| crystal | system | theory | remark | result |
|---|---|---|---|---|
| amorphous SiO₂ with 4.1×10¹⁴ OH/cm² | reaction O-[C5H15N2Si]* + MoCl5 → O-MoCl4* + [C5H15N2Si]Cl at a full inhibitor layer of tris(dimethylamino)(methyl)silane (bound by SiMe(NMe2)3 + H* → SiC5H15N2* + C2H7N; 1.4 per nm²), supercell area 1.45 nm², p_gas = 10 Pa | transition-state theory on optB88-vdW//r2SCAN+rVV10 | not checked against measurements; one patch of a glass that a learned potential made; the adsorbed precursor is ionized, so this holds only at about one per cell; the slab has a lower form; with estimated vibrations | log10 of the net rate per site in s⁻¹ at 250 °C, ignoring competing reactions -11.2; log10 of the net rate per site in s⁻¹ at 400 °C, ignoring competing reactions -8.9; log10 of the net rate per site in s⁻¹ at 550 °C, ignoring competing reactions -7.3 |
| bare molybdenum(110) | reaction AlEt3 → AlEt2* + Et* (AlEt3 = triethylaluminium) at a full inhibitor layer of butanethiol (bound by BuSH → C4H9S* + ½ H2; 5.9 per nm²), supercell area 1.54 nm², p_gas = 10 Pa | transition-state theory on r2SCAN+rVV10 | not checked against measurements; a higher saddle may lie on the way; an unconfirmed saddle; the inhibitors move aside, over an unknown barrier; the product can fall back, so it assumes a further step that takes 1 s; with estimated vibrations | log10 of the net rate per site in s⁻¹ at 150 °C, ignoring competing reactions -37.5; log10 of the net rate per site in s⁻¹ at 250 °C, ignoring competing reactions -33.3; log10 of the net rate per site in s⁻¹ at 350 °C, ignoring competing reactions -30.4 |